Calculated properties

rhombohedral FeRh4Ge2 [No. 166] was studied in DFT-r2SCAN, where its mean Fe Bader volume equals 9.3 Å3, its mean Rh Bader volume equals 16.6 Å3 and its mean Ge Bader volume equals 12.6 Å3.

Within r²SCAN+rVV10, monoclinic Ba2GaBiAs [No. 11] is found to have a mean Ba Bader volume of 31.0 Å3, a mean Ga Bader volume of 25.5 Å3, a mean Bi Bader volume of 51.7 Å3 and a mean As Bader volume of 38.9 Å3.

Within DFT-r2SCAN, monoclinic CsBaF3 [No. 15] is found to have a mean Cs Bader volume of 38.5 Å3, a mean Ba Bader volume of 25.5 Å3 and a mean F Bader volume of 19.6 Å3.

Within DFT-r2SCAN, monoclinic Ce3AsS5Cl2 [No. 9] is found to have a mean Ce Bader volume of 19.9 Å3, a mean As Bader volume of 18.2 Å3, a mean S Bader volume of 26.9 Å3 and a mean Cl Bader volume of 28.9 Å3.

orthorhombic La4AuGa3 [No. 25] was studied in DFT-r2SCAN, where its mean La Bader volume equals 26.2 Å3, its mean Au Bader volume equals 32.8 Å3 and its mean Ga Bader volume equals 28.6 Å3.

Within DFT-r2SCAN, monoclinic Sc2Ti4Al3N3 [No. 15] is found to have a mean Sc Bader volume of 11.0 Å3, a mean Ti Bader volume of 10.3 Å3, a mean Al Bader volume of 22.7 Å3 and a mean N Bader volume of 12.2 Å3.

Within DFT-r2SCAN, cubic Dy3PbC [No. 221] is found to have a mean Dy Bader volume of 18.5 Å3, a mean Pb Bader volume of 43.7 Å3 and a mean C Bader volume of 17.7 Å3.

KIr4O8 [I4/m] was studied in DFT-r2SCAN, where its mean K Bader volume equals 19.0 Å3, its mean Ir Bader volume equals 12.7 Å3 and its mean O Bader volume equals 11.1 Å3.

Within r²SCAN+U, cubic BaMg4Mn6O15 [No. 229] is found to have a mean Ba Bader volume of 25.9 Å3, a mean Mg Bader volume of 4.5 Å3, a mean Mn Bader volume of 7.2 Å3 and a mean O Bader volume of 13.1 Å3.

Within DFT-r2SCAN, orthorhombic La5Sc [No. 65] is found to have a mean La Bader volume of 36.3 Å3 and a mean Sc Bader volume of 32.0 Å3.

tetragonal Mg2MnIr5B2 [No. 127] was studied in DFT-r2SCAN, where its mean Mg Bader volume equals 5.1 Å3, its mean Mn Bader volume equals 9.5 Å3, its mean Ir Bader volume equals 19.4 Å3 and its mean B Bader volume equals 6.3 Å3.

tetragonal LaPd4As2 [No. 136] was studied in DFT-r2SCAN, where its mean La Bader volume equals 20.8 Å3, its mean Pd Bader volume equals 17.0 Å3 and its mean As Bader volume equals 18.1 Å3.

Within r²SCAN+rVV10, monoclinic K2LaPuSe4 [No. 10] is found to have a mean K Bader volume of 21.7 Å3, a mean La Bader volume of 22.2 Å3, a mean Pu Bader volume of 22.1 Å3 and a mean Se Bader volume of 40.0 Å3.

La9In2Sn [P4/mmm] was studied in DFT-r2SCAN, where its mean La Bader volume equals 29.7 Å3, its mean In Bader volume equals 41.2 Å3 and its mean Sn Bader volume equals 41.8 Å3.

orthorhombic AgSc2InTe4 [No. 63] was studied in r²SCAN+rVV10, where its mean Ag Bader volume equals 20.7 Å3, its mean Sc Bader volume equals 12.4 Å3, its mean In Bader volume equals 26.8 Å3 and its mean Te Bader volume equals 38.6 Å3.

Within r²SCAN+U, V4O7F5 [P1] is found to have a mean V Bader volume of 6.6 Å3, a mean O Bader volume of 14.5 Å3 and a mean F Bader volume of 13.2 Å3.

rhombohedral Ho6WO12 [No. 148] was studied in DFT-r2SCAN, where its mean Ho Bader volume equals 13.0 Å3, its mean W Bader volume equals 8.7 Å3 and its mean O Bader volume equals 13.7 Å3.

Within DFT-r2SCAN, Ba3Pd2Zn4 [C2/m] is found to have a mean Ba Bader volume of 29.3 Å3, a mean Pd Bader volume of 28.2 Å3 and a mean Zn Bader volume of 23.6 Å3.

Within DFT-r2SCAN, Na5Li3Br8 [R-3m] is found to have a mean Na Bader volume of 9.4 Å3, a mean Li Bader volume of 4.2 Å3 and a mean Br Bader volume of 40.9 Å3.

Within r²SCAN+rVV10, triclinic C18H17NO [No. 2] is found to have a mean C Bader volume of 10.1 Å3, a mean H Bader volume of 6.3 Å3, a mean O Bader volume of 17.9 Å3 and a mean N Bader volume of 11.2 Å3.

Within DFT-r2SCAN, tetragonal YScRu [No. 107] is found to have a mean Y Bader volume of 19.6 Å3, a mean Sc Bader volume of 15.5 Å3 and a mean Ru Bader volume of 32.4 Å3.

Sr2MgIn3Sn4 [P-4m2] was studied in DFT-r2SCAN, where its mean Sr Bader volume equals 23.7 Å3, its mean Mg Bader volume equals 9.9 Å3, its mean In Bader volume equals 29.0 Å3 and its mean Sn Bader volume equals 39.6 Å3.

Rb3Ag2CdCl9 [P-3m1] was studied in r²SCAN+rVV10, where its mean Rb Bader volume equals 28.5 Å3, its mean Ag Bader volume equals 15.5 Å3, its mean Cd Bader volume equals 14.9 Å3 and its mean Cl Bader volume equals 29.5 Å3.

Within DFT-r2SCAN, orthorhombic La3Ag5Al6 [No. 59] is found to have a mean La Bader volume of 22.7 Å3, a mean Ag Bader volume of 25.9 Å3 and a mean Al Bader volume of 16.6 Å3.